Sn2Pb3Se2Te3 (space group #160) (-0.8% uniaxial strain along [1-100]) was studied in PBEsol, where its lowest optical phonon at the zone centre (negative if imaginary) equals 34.13 cm⁻¹.
Within HSE06+D3(BJ), ordered GaTe0.125Se0.875 (space group #156) (-1.5% uniaxial strain along [11-20]) is found to have a calculated smallest direct gap of 1.388 eV.